Simulation summary

With HSE06, we obtain for Pr2Pa2O7 (Fd-3m) (remark: 4f levels left out) a calculated Eg^dir of 1.03 eV.

Calculations on orthorhombic Y₃AgN (#63) with r²SCAN yield a mass per unit volume of 5.88 g/cc, a ΔE vs. competing phases of 53 meV/atom, an atomisation energy per atom of 4.87 eV atom⁻¹ and a total DOS at the Fermi energy of 0.47 per eV per atom.

With HSE06, we obtain for tetragonal CuHg₂AlSe₄ (#82) a calculated bandgap of 0.83 eV.

With r²SCAN, we obtain for monoclinic LaSc₃Se₆ (#11) an atomic volume of 24.3 Å³/atom.

With r²SCAN, we obtain for F at an interstitial site in tetragonal Zr₂TaC₃ (#139) a F-induced change in net cell magnetic moment (one atom added) of 0.00 μ_B.

Calculations on Nd3MnBi5 (P63/mcm) with r2SCAN+rVV10 yield a modulus of rigidity (G) of 18 GPa and an E-modulus of 50 GPa.

With r²SCAN, we obtain for Ca4TiN4 (P-1) a magnetic moment per atom of 0.00 μB per atom.

With a fit to the RPA's screening (on r2SCAN's bands), we obtain for chalcopyrite CuAlS₂ (#122) a range-separation parameter of 1.30 Å⁻¹.